Computed values

Q: What does DD-PBE0 on HSE06 geometries give for vanadium incorporated on the silicon sublattice in 4H-silicon carbide (4H polytype, charge 0, spin 1/2, on the quasi-cubic site of Si, about Cs symmetry, nucleus: Si with 4 C at 1.87 to 1.90 Å, 3.07 Å from the atom with the most spin, mean of 2 alike) (remark: the isotropic part lacks core polarization)?
A: The isotropic ²⁹Si hyperfine parameter A_iso is -28.7 MHz and the anisotropic ²⁹Si hyperfine constant b (A∥ = a + 2b) is -1.64 MHz.